{"formula": "Zn3Cd2HgTe6", "sg": "Cm", "xc": "HSE06", "average distance between Zn and its 4 nearest neighbours [Å]": 2.691}